Within DD-PBE0 on HSE06 geometries, the N_O–V_O center in alpha-Al2O3 (charge +2, spin 1/2, about C1 symmetry, nucleus: Al with 4 O at 1.80 to 1.92 Å and 1 N at 1.92 Å, 1.92 Å from the atom with the most spin) (remark: the isotropic part lacks core polarization) is found to have an isotropic hyperfine parameter a for ²⁷Al of -20.6 MHz and a ²⁷Al dipolar hyperfine coupling b (A∥ = a_iso + 2b) of 1.30 MHz.
Within DD-PBE0 on HSE06 geometries, the C_N–H_i center in wurtzite AlN (P63mc) (charge +1, spin 1/2, about Cs symmetry, nucleus: Al with 3 N at 1.83 to 1.88 Å, 1 H at 1.97 Å and 1 C at 2.03 Å, 2.03 Å from the atom with the most spin, mean of 2 alike) (remark: the isotropic part lacks core polarization) is found to have an isotropic hyperfine parameter a for ²⁷Al of -16.9 MHz and a ²⁷Al dipolar hyperfine coupling b (A∥ = a_iso + 2b) of 3.55 MHz.